We ran r²SCAN+SOC on I replacing Te (site 1 of 4) in TiMo$_3$Te$_8$ (titanium molybdenum telluride) in Cm (1 out of 16) (remark: doubtful: it includes the strain energy of another functional's geometry) and found that its substitution energy is -0.5 eV.

We ran r²SCAN+D3(BJ) on a neutral La vacancy in La2ScRh4P3 in P-4m2 (30-atom cell) and found that its mean density of states in a window of roughly ±0.4 eV centred on E$_F$ is 0.504 states/eV per atom.

We ran sX-LDA on a two-dimensional (2D) nanosheet of ordered MoS$_{1.5}$Te$_{0.5}$ in Pmc2$_1$ (2L) and found that its calculated E$_g$ is 0.7 eV.

We ran HSE on the (110) surface plane of Li$_2$O (lithia) in Fm-3m (t$_{film}$ = 14.6 Å) and found that its surface energy is 1.0 J m⁻².